DFT results

1. m-HfO₂, complex of an interstitial hydrogen atom and an interstitial nitrogen atom, charge 0, C1 symmetry, local vibrational mode: the 3rd highest of 4, a bend or wag of H across its bond to N: HSE06 at r²SCAN's lattice harmonic vibrational wavenumber 1009 cm-1
2. interstitial H near the interface of amorphous Al2O3 on β-Ga2O3(-201), 1.1 Å into the amorphous Al2O3 from interface 2, bonded to 1 O at charge +1, bonded to 1 Ga at charge -1: HSE06 (remark: one site in one model; the H stays a proton, with its electrons on the stack's own atoms; this method missed its lab check) isotropic Ga-69 hyperfine coupling constant of the atom with the largest spin density, charge state 0 3168.7 MHz